First-principles data

Ga$_{2}$O$_{3}$ in the amorphous phase, Ga atom (bonded to 5 O; 3.84 Å from the defect) at interstitial H (charge -1; as H on metal; nearest metals Ga at 1.6 Å, Ga at 2.5 Å, Ga at 3.0 Å, Ga at 3.2 Å and Ga at 3.3 Å) | LAK on r2SCAN geometries (remark: such values missed their lab check; a learned potential made the glass; usually not the lowest form at this charge; includes a lasting rearrangement of the glass) | quadrupole coupling C_Q of ⁷¹Ga: -9.4 MHz
amorphous oxide of Ga and Zn in the atomic ratio 5:1, Ga atom (bonded to 4 O at 1.81 to 1.88 Å) (the 4th highest in coupling of 4 such), defect-free quenched configuration #6 | r2SCAN with semicore states (remark: such values missed their lab check; a learned potential made the glass) | quadrupole coupling C_Q of ⁷¹Ga: -14.2 MHz
amorphous oxide of In and Ga in the atomic ratio 1:5, Ga atom (bonded to 5 O; 3.14 Å from the defect) at interstitial H (charge +1; as a hydroxyl; nearest metals Ga at 2.4 Å, Ga at 2.6 Å, Ga at 2.7 Å, In at 2.8 Å and In at 2.9 Å) | DFT-r2SCAN (remark: such values missed their lab check; a learned potential made the glass) | quadrupole coupling C_Q of ⁷¹Ga: -9.8 MHz | field-gradient asymmetry η: 0.66
amorphous InGaZnO_x (In/Ga/Zn molar ratio 1/4/1), Ga atom (bonded to 4 O; 3.55 Å from the defect) at an O vacancy (charge 0; the missing O was bonded to 1 In, 2 Ga and 1 Zn; nearest metals Ga at 1.5 Å, Zn at 1.7 Å, Ga at 2.3 Å, In at 2.3 Å and Ga at 3.5 Å) | HSE06 on r2SCAN geometries (remark: such values missed their lab check; a learned potential made the glass) | quadrupole coupling C_Q of ⁷¹Ga: 13.8 MHz
amorphous In-Ga oxide (In:Ga = 1:2), Ga atom (bonded to 4 O and 1 H; to 5 O without the defect; 1.79 Å from the defect) at an O vacancy holding one H (charge -1; as H on metal; the missing O was bonded to 1 In and 3 Ga; nearest metals Ga at 1.4 Å, Ga at 2.0 Å, Ga at 2.3 Å, In at 3.1 Å and Ga at 3.3 Å) | DFT-r2SCAN (remark: such values missed their lab check; a learned potential made the glass; metals trap two of the electrons, and in HSE06 such forms are almost never as stable as charge +1) | quadrupole coupling C_Q of ⁷¹Ga: -12.6 MHz | field-gradient asymmetry η: 0.47
amorphous Ga-Zn oxide (Ga:Zn = 1:5), Ga atom (bonded to 4 O at 1.81 to 1.89 Å), defect-free, quenched sample 6 | LAK on r2SCAN geometries (remark: such values missed their lab check; a learned potential made the glass; the sign means little, as η is near 1) | quadrupole coupling C_Q of ⁷¹Ga: -12.0 MHz
amorphous InGaZnO4 of low density (5.24 g/cm³), Ga atom (bonded to 4 O; 3.36 Å from the defect) at an O vacancy with one H 2.5 Å away (charge -1; as H on metal; the missing O was bonded to 1 In and 2 Zn; the metals nearest to the vacant site are Zn at 1.2 Å, In at 1.9 Å, Zn at 2.8 Å, Ga at 3.1 Å and Ga at 3.4 Å) | HSE06 on r2SCAN geometries (remark: such values missed their lab check; a learned potential made the glass; metals trap two of the electrons, and in HSE06 such forms are almost never as stable as charge +1) | quadrupole coupling C_Q of ⁷¹Ga: 7.6 MHz
amorphous InGaZnO_x (In/Ga/Zn molar ratio 1/3/2), Ga atom (bonded to 4 O; 3.21 Å from the defect) at an O vacancy holding one H (charge +1; as H on metal; the missing O was bonded to 2 In and 1 Ga; nearest metals In at 1.9 Å, In at 2.1 Å, Ga at 2.8 Å, Zn at 3.3 Å and Ga at 3.4 Å) | DFT-r2SCAN (remark: such values missed their lab check; a learned potential made the glass) | quadrupole coupling C_Q of ⁷¹Ga: 12.1 MHz | field-gradient asymmetry η: 0.23